DFT results

Crystal & Space group & Case & Method & Remark & Result \\
\hline
tetragonal SiS2 & I-42d & (110) surface, 9.7 Å film & LDA & - & E$_{vac}$ − E$_{VBM}$ 6.87 eV \\
Ti$_{4}$C$_{3}$ & No. 166 & zinc-on-titanium substitution (site 2 of 2), on 1 of 16 sublattice sites & PBE & doubtful: it includes the strain energy of another functional's geometry & substitution energy E$_{sub}$ 2.00 eV \\
Ni$_{2}$PdCo$_{2}$ & No. 107 & (110) slab, thickness t = 7.1 Å & LDA & - & mean density of states in a window of roughly ±0.2 eV centred on E$_{F}$ 1.259 states/eV per atom; spin polarisation in the vicinity of the Fermi level -72.63 %; largest on-site spin moment 1.894 Bohr magnetons \\
CuCo$_{3}$ & No. 221 & - & PBEsol & - & ρ$_{calc}$ 9.277 g/cm³; mean nearest-neighbour distance 2.478 angstrom; cell length a 3.504 angstrom; average distance from Cu to its 12 nearest neighbors 2.478 angstrom; average distance from Co to its 12 nearest neighbors 2.478 angstrom \\
Pb$_{3}$La$_{5}$ & No. 193 & cadmium-on-lead substitution, doped with 16.7% cadmium & r2SCAN+D3(BJ) & - & mean density of states in a window of roughly ±0.4 eV centred on E$_{F}$ 1.023 states/eV per atom \\
ReMoSe$_{4}$ & No. 12 & - & r2SCAN+rVV10 & - & mean atomic volume 20.5 A^3/atom \\
CoAl4 & I4/m & (001) surface, 7.5 Å film & PBEsol & - & vacuum work function 4.15 eV \\
ordered Hf$_{0.5}$Zr$_{0.5}$O$_{2}$ & No. 11 & - & PBEsol & - & calculated energy band gap 4.23 eV \\